Calculated properties

Calculations on Cu4 Ti3 (#139) (-1% strain applied along the [001] axis) with PBEsol+SOC yield a magnetic moment per atom of 0.0 μB/atom.
Calculations on ordered ScZr0.5Ti0.5Cu4 (#139) with PBEsol yield a magnetic moment per atom of 0.1 μB/atom.
With HSE06, we obtain for GeMoO4 (I41md) a magnetic moment per atom of 0.3 μB/atom.
Calculations on F6 Mo1 Ni1 (#148) with PBEsol yield a magnetic moment per atom of 0.0 μB/atom.
Calculations on Fe4 Sc1 Ti1 (#216) with r2SCAN (remark: doubtful) yield a magnetic moment per atom of 1.1 μB/atom.
With AM05, we obtain for Fe3 Mn1 Ta2 (#166) a magnetic moment per atom of 0.9 μB/atom.
Calculations on Co1 Cr1 O3 (#148) with HSE06 yield a magnetic moment per atom of 0.6 μB/atom.
With rVV10, we obtain for Mn1 Te2 (#194) (remark: not the ground state) a magnetic moment per atom of 1.0 μB/atom.
Calculations on Ag1 Tb1 Te2 (#113) with r2SCANh yield a magnetic moment per atom of 0.0 μB/atom.
Calculations on F6 Ir1 Pb1 (#148) with LDA yield a magnetic moment per atom of 0.1 μB/atom.
With HSE06, we obtain for Co2 O6 Sb1 Sc1 (#146) (remark: not the ground state) a magnetic moment per atom of 0.6 μB/atom.
Calculations on Gd3AlO (P-4m2) with HSE06 yield a magnetic moment per atom of 0.0 μB/atom.
Calculations on Cd1 Mn2 Si1 (#123) with PBEsol yield a magnetic moment per atom of 1.1 μB/atom.
With HSE06, we obtain for Nb2Co (I4/mmm) a magnetic moment per atom of 0.5 μB/atom.
With PBEsol+SOC, we obtain for Ga1 Sm2 Zn1 (#123) a magnetic moment per atom of 3.0 μB/atom.
With PBEsol+SOC, we obtain for Ta2VMnCo2 (C2/m) a magnetic moment per atom of 0.2 μB/atom.
Calculations on BaIrGeO6 (P312) with PBEsol (remark: not the ground state) yield a magnetic moment per atom of 0.2 μB/atom.
With HSE06, we obtain for Cu1 Mn1 O6 Sr4 (#12) a magnetic moment per atom of 0.3 μB/atom.
With PBEsol+SOC, we obtain for Ca2MnO3 (Immm) a magnetic moment per atom of 0.0 μB/atom.
Calculations on Ir1 Mn1 Ni1 Sn1 (#47) with MS-B86bl yield a magnetic moment per atom of 1.1 μB/atom.
With r2SCAN, we obtain for Al3 Gd2 La1 Te6 (#1) a magnetic moment per atom of 1.2 μB/atom.
Calculations on Ga1 Ni6 Si1 (#123) with HISS yield a magnetic moment per atom of 0.4 μB/atom.
With r2SCAN+rVV10, we obtain for Al3 Hf2 Mn2 (#191) (remark: not the ground state) a magnetic moment per atom of 0.9 μB/atom.
With PBEsol, we obtain for Co2 Ga1 Sc3 (#123) (-2.4% strain applied along the [001] axis) a magnetic moment per atom of 0.1 μB/atom.
With r2SCAN, we obtain for TaCoSn (F-43m) (on the lattice of VCoSn) a magnetic moment per atom of 0.0 μB/atom.
With PBEsol, we obtain for Fe1 Ir3 (#123) (biaxially strained by +1.2% in the (110) plane) a magnetic moment per atom of 0.0 μB/atom.
With r2SCAN+rVV10, we obtain for Fe3 Pb1 Sn2 (#187) a magnetic moment per atom of 1.2 μB/atom.
With PBEsol+SOC, we obtain for Mn1 Ni2 Sc2 Sn1 (#164) (cell parameters taken from Sc2MnRu2Sn) a magnetic moment per atom of 0.6 μB/atom.
Calculations on Bi1 La1 Mn1 O6 (#149) with PBEsol (remark: not the ground state) yield a magnetic moment per atom of 0.3 μB/atom.
Calculations on Cu1 Ni1 Sc1 Y1 (#216) (cell parameters taken from YScIrNi) with LDA yield a magnetic moment per atom of 0.0 μB/atom.
With HISS, we obtain for Cl5 Co1 F1 Sn1 (#1) (at 1 GPa) a magnetic moment per atom of 0.4 μB/atom.
Calculations on W3Fe5 (P4/mmm) with PBEsol yield a magnetic moment per atom of 1.1 μB/atom.